r2SCAN+D3(BJ) run on Hf4Se4Te3S (P3m1) finished: volume = 27.3 Å3/atom